Calculations on Hf on B's site in free-standing monolayer h-BN with HSE06 hybrid DFT (remark: depends on the cell's size; not checked against measurements) yield a formation energy for q = 0, from elemental hcp Hf and α-B of 4.08 eV.
With r2SCAN+rVV10, we obtain for an adatom of Cr on free-standing monolayer 1T-PtSe2 (remark: the same atoms are lower as another defect; not checked against measurements) an E_form (neutral, bcc Cr reference) of 1.79 eV.
Calculations on vanadium on In's site in free-standing monolayer InSe with r2SCAN+rVV10 (remark: not checked against measurements) yield a neutral defect formation energy, μ_V from bcc V, μ_In from solid In of 0.79 eV.
With rev-vdW-DF2, we obtain for Pt atom adsorbed on the surface of a freestanding 1T-PtS₂ monolayer (remark: not checked against measurements) a zero-charge defect formation energy, bulk fcc platinum reservoir of 2.35 eV, a formation energy of the neutral defect under Pt-rich conditions of 2.35 eV and a formation energy of the neutral defect under S-rich conditions of 3.34 eV.
Calculations on In on S's site in free-standing monolayer 1T-HfS2 with HSE06 hybrid DFT (remark: depends on the cell's size; not checked against measurements) yield a charge-neutral formation energy, solid In and α-S references of 4.23 eV.
Calculations on OH₂_Se defect in free-standing single-layer 2H-WSe₂ with HSE06 hybrid DFT (remark: the same atoms are lower as another defect; not checked against measurements) yield a formation energy when neutral (from O2 gas, H2 gas and solid Se) of 0.42 eV.